Calculated properties

According to ωB97X-D3(BJ), the gas-phase formation of PtI2(CO)2 and HCl from PtClI(CO)2 and HI by protonolysis has a Pt-Cl distance (reacting bond in the first reactant) of 2.29 Å, a Pt-Cl Mayer bond order (reacting bond in the first reactant) of 0.79, a Hirshfeld charge on the Pt in the first reactant of 0.28 e, a H-I distance (reacting bond in the second reactant) of 1.61 Å and a H-I Mayer bond order (reacting bond in the second reactant) of 0.99.

According to ωB97X-D3(BJ), the gas-phase ligand exchange Pt(CH2CHCH2)2 + SiCl(CH3)3 → Pt(CH2CHCH2)Cl + Si(CH2CHCH2)(CH3)3 has a Pt-Cl distance (new bond in the first product) of 2.24 Å, a Pt-Cl Mayer bond order (new bond in the first product) of 0.94, a Hirshfeld charge on the Pt in the first product of 0.25 e, a Si-C distance (new bond in the second product) of 1.89 Å, a Si-C Mayer bond order (new bond in the second product) of 1.03 and a Hirshfeld charge on the Si in the second product of 0.39 e.